Calculations on indium monosulfide (InS) (Pnnm) with r2SCAN meta-GGA yield an electronic permittivity of 7.84, an ionic permittivity of 5.79, a refractive index of 2.80, a birefringence of 0.464, a reflectance below the gap of 0.224 and an electronic polarisability of 8.25 Å³ per formula unit.